DFT results

rev-vdW-DF2 predicts that the reaction Rh(EtCp)(chd)(g) → Rh(s) + chd(g) + 7/6 C6H6(g) + H2(g) (chd: 1,3-cyclohexadiene) (remark: this method missed its lab check, putting depositions too far uphill) has a reaction energy without zero-point or thermal corrections of 0.26 eV, a Gibbs free energy change at 200 °C for gaseous reactants and products each at 1 bar of -1.44 eV, a Gibbs free energy change at 300 °C for gaseous reactants and products each at 1 bar of -1.73 eV and a Gibbs free energy change at 400 °C for gaseous reactants and products each at 1 bar of -2.03 eV.
RPBE//rev-vdW-DF2 gives the reaction 2 MoO2Br2(g) + SiH(CH3)3(g) → Mo(s) + MoOBr2(g) + SiBr2(g) + 3 CO(g) + 5 H2(g) (remark: this method missed its lab check, putting depositions too far uphill) a reaction energy without zero-point or thermal corrections of 9.21 eV, a Gibbs free energy change at 200 °C for gaseous reactants and products each at 1 bar of 3.66 eV, a Gibbs free energy change at 300 °C for gaseous reactants and products each at 1 bar of 2.72 eV and a Gibbs free energy change at 400 °C for gaseous reactants and products each at 1 bar of 1.76 eV.
RPBE//rev-vdW-DF2 predicts that the reaction Ir(acac)3(g) + 11/6 (CH3)3CNH2(g) → Ir(s) + 6 CH3C(CH2)OH(g) + 5/6 CH3CCH(g) + 11/6 HCN(g) (acac: acetylacetonate) (remark: this method missed its lab check, putting depositions too far uphill) has a reaction energy without zero-point or thermal corrections of 6.01 eV, a Gibbs free energy change at 200 °C for gaseous reactants and products each at 1 bar of 0.49 eV, a Gibbs free energy change at 300 °C for gaseous reactants and products each at 1 bar of -0.55 eV and a Gibbs free energy change at 400 °C for gaseous reactants and products each at 1 bar of -1.58 eV.
RPBE//rev-vdW-DF2 gives the reaction of gaseous TaI5 with 13/8 Si2H6(g) to give solid TaSi2, 5/4 SiI4(g) and 39/8 H2(g) (remark: this method missed its lab check, putting depositions too far uphill) a reaction energy without zero-point or thermal corrections of -1.29 eV, a Gibbs free energy change at 200 °C for gaseous reactants and products each at 1 bar of -3.06 eV, a Gibbs free energy change at 300 °C for gaseous reactants and products each at 1 bar of -3.39 eV and a Gibbs free energy change at 400 °C for gaseous reactants and products each at 1 bar of -3.72 eV.
r2SCAN+rVV10//rev-vdW-DF2 gives the reaction Ru(EtCp)2(g) + 4 HCHO(g) → Ru(s) + 7 C2H2(g) + 4 CO(g) + 6 H2(g) (remark: this method missed its lab check, putting depositions too far uphill) a reaction energy without zero-point or thermal corrections of 20.36 eV, a Gibbs free energy change at 200 °C for gaseous reactants and products each at 1 bar of 10.05 eV, a Gibbs free energy change at 300 °C for gaseous reactants and products each at 1 bar of 8.27 eV and a Gibbs free energy change at 400 °C for gaseous reactants and products each at 1 bar of 6.47 eV.
rev-vdW-DF2 gives the reaction Ni(tmeda)Cl2(g) + [Al(CH3)3]2(g) → Ni(s) + 2 Al(CH3)2Cl(g) + tmeda(g) + C2H2(g) + 2 H2(g) (tmeda: tetramethylethylenediamine) (remark: this method missed its lab check, putting depositions too far uphill) a reaction energy without zero-point or thermal corrections of 2.31 eV, a Gibbs free energy change at 200 °C for gaseous reactants and products each at 1 bar of -1.23 eV, a Gibbs free energy change at 300 °C for gaseous reactants and products each at 1 bar of -1.84 eV and a Gibbs free energy change at 400 °C for gaseous reactants and products each at 1 bar of -2.46 eV.
RPBE//rev-vdW-DF2 gives the reaction 1/2 [NiCl2]2(g) + 3 SiH3N(CH3)2(g) → NiSi2(s) + 3 CH3NCH2(g) + SiCl2(g) + 6 H2(g) (remark: this method missed its lab check, putting depositions too far uphill) a reaction energy without zero-point or thermal corrections of 1.90 eV, a Gibbs free energy change at 200 °C for gaseous reactants and products each at 1 bar of -2.54 eV, a Gibbs free energy change at 300 °C for gaseous reactants and products each at 1 bar of -3.31 eV and a Gibbs free energy change at 400 °C for gaseous reactants and products each at 1 bar of -4.09 eV.
optB88-vdW//rev-vdW-DF2 predicts that the reaction Mo(N(CH3)2)4(g) + 4 SiH2I2(g) → MoSi2(s) + 2 SiI4(g) + 4 CH3NCH2(g) + 6 H2(g) (remark: this method missed its lab check, putting depositions too far uphill) has a reaction energy without zero-point or thermal corrections of 1.98 eV, a Gibbs free energy change at 200 °C for gaseous reactants and products each at 1 bar of -2.87 eV, a Gibbs free energy change at 300 °C for gaseous reactants and products each at 1 bar of -3.71 eV and a Gibbs free energy change at 400 °C for gaseous reactants and products each at 1 bar of -4.57 eV.
optB88-vdW//rev-vdW-DF2 gives the reaction Co(iPr-dad)2(g) + 2 SiH4(g) → CoSi2(s) + 8/3 CH3CCH(g) + 2 CH3CN(g) + C2H4(g) + 2 HCN(g) + 26/3 H2(g) (iPr-dad: 1,4-diisopropyl-1,4-diazabutadiene) (remark: this method missed its lab check, putting depositions too far uphill) a reaction energy without zero-point or thermal corrections of 10.73 eV, a Gibbs free energy change at 200 °C for gaseous reactants and products each at 1 bar of -0.38 eV, a Gibbs free energy change at 300 °C for gaseous reactants and products each at 1 bar of -2.32 eV and a Gibbs free energy change at 400 °C for gaseous reactants and products each at 1 bar of -4.28 eV.
RPBE//rev-vdW-DF2 predicts that the reaction Co(acac)2(g) + 3 AlH(CH3)2(g) → CoAl(s) + 2 AlH2(CH3)(g) + 2 CH2CCHCCH(g) + 4 CO(g) + 17/2 H2(g) (acac: acetylacetonate) (remark: this method missed its lab check, putting depositions too far uphill) has a reaction energy without zero-point or thermal corrections of 13.65 eV, a Gibbs free energy change at 200 °C for gaseous reactants and products each at 1 bar of 3.42 eV, a Gibbs free energy change at 300 °C for gaseous reactants and products each at 1 bar of 1.73 eV and a Gibbs free energy change at 400 °C for gaseous reactants and products each at 1 bar of 0.03 eV.
RPBE//rev-vdW-DF2 predicts that the reaction Ti(N(CH3)2)4(g) + 2 SiCl4(g) + 2 H2(g) → TiSi2(s) + 4 CH3NCH2(g) + 8 HCl(g) (remark: this method missed its lab check, putting depositions too far uphill) has a reaction energy without zero-point or thermal corrections of 9.48 eV, a Gibbs free energy change at 200 °C for gaseous reactants and products each at 1 bar of 3.84 eV, a Gibbs free energy change at 300 °C for gaseous reactants and products each at 1 bar of 2.81 eV and a Gibbs free energy change at 400 °C for gaseous reactants and products each at 1 bar of 1.77 eV.
rev-vdW-DF2 predicts that the reaction TaCp(CO)4(g) + 5/3 [AlH(CH3)2]3(g) → Al3Ta(s) + 2 Al(CH3)3(g) + CpH(g) + 4 CO(g) + 4 CH4(g) (remark: this method missed its lab check, putting depositions too far uphill) has a reaction energy without zero-point or thermal corrections of 2.17 eV, a Gibbs free energy change at 200 °C for gaseous reactants and products each at 1 bar of -3.07 eV, a Gibbs free energy change at 300 °C for gaseous reactants and products each at 1 bar of -4.14 eV and a Gibbs free energy change at 400 °C for gaseous reactants and products each at 1 bar of -5.18 eV.